α-cristobalite SiO2(101) with 4.9 NH2 per nm², reaction BuSH → SBu* + H* (by S-H scission, opening one of the surface's Si-O bonds; BuSH = butanethiol), 1.63 nm² cell, gas at 10 Pa; transition-state theory on HSE06-D3(BJ)//r2SCAN+rVV10 (remark: r2SCAN+rVV10 missed its lab check on sticking probabilities; the product can fall back, so it assumes a further step that takes 1 s; the slab has a lower form; the surface is metastable, as it has a lower form; with estimated vibrations); log10 of the net rate per site in s⁻¹, ignoring competing reactions (150 °C) -28.8; log10 of the net rate per site in s⁻¹, ignoring competing reactions (250 °C) -26.2; log10 of the net rate per site in s⁻¹, ignoring competing reactions (350 °C) -24.5; log10 of the net rate per site in s⁻¹, ignoring competing reactions (450 °C) -23.2